Computed values

* Mn6CAs2 (No. 162), at 10 GPa: DFT-PBEsol V/N 11.2 Å³ per atom
* GeI3F (No. 62), at 4.5 GPa: r2SCAN+rVV10 V/N 29.3 Å³ per atom
* CuPbF6 (No. 148): DFT (LDA) DOS near EF (about ±0.4 eV) 0.302 states/eV per atom, DOS spin polarization near EF -90.43 %, highest spin moment of any atom 0.712 μB
* Co3Ru7 (No. 12): WC DOS near EF (about ±0.2 eV) 1.096 states/eV per atom